Calculated properties

crystal, symmetry, method, result
Sr2Ag3AuSn4, P-4m2, r²SCAN, Fermi-level DOS projected onto Sr 4d orbitals (per eV per Sr atom) 0.35; Fermi-level DOS projected onto Ag 4d orbitals (per eV per Ag atom) 0.068; Fermi-level DOS projected onto Au 5d orbitals (per eV per Au atom) 0.13; Fermi-level DOS projected onto Sn 5s orbitals (per eV per Sn atom) 0.060; Fermi-level DOS projected onto Sn 5p orbitals (per eV per Sn atom) 0.53
ScZnAl2, "P4/mmm, no. 123", r²SCAN, wavelength of the dip in reflectivity 700 nm; reflectivity at the dip 51 %